First-principles data

Formula, Symmetry, System, Functional, Remark, ΔH_f (E_F = E_VBM + E_g/2) [eV]
cubic Na₂PtH₆, "Fm3̄m, No. 225", "Sr_Na, host decomposition products as atomic reservoirs", r²SCAN with HSE06 band edges, -, -1.10
AgGaP2Se6, P-31c, "F on Se's site, in the growth that favours it most", r²SCAN+rVV10 with HSE06 band edges, -, 1.03
trigonal BaGaSnH, "P3m1, No. 156", "Vac_Ga, host decomposition products as atomic reservoirs", r²SCAN with HSE06 band edges, further charges may be stable, 2.01
orthorhombic Ba₂Y(CO₃)₂F₃, "Pbcn, No. 60", "Dy_Y, under the most favorable growth conditions for the defect", r²SCAN with HSE06 band edges, -, -0.10
monoclinic Cu₂CdGeSeS₃, "Cm, No. 8", "Al_Ge, under the most favorable growth conditions for the defect", r²SCAN with HSE06 band edges, -, 0.53
Cu2MgO4, I41/a, "O vacancy, in equilibrium with the phases into which the crystal would decompose", r²SCAN with HSE06 band edges, further charges may be stable, 1.51
trigonal SrMg₂Sb₂, "P3̄m1, No. 164", "Li_Mg, under the most favorable growth conditions for the defect", r²SCAN+rVV10 with HSE06 band edges, -, -0.05
B20 RuGe, P213, "Al on Ge's site, in the growth that favours it most", r²SCAN with HSE06 band edges, -, 0.17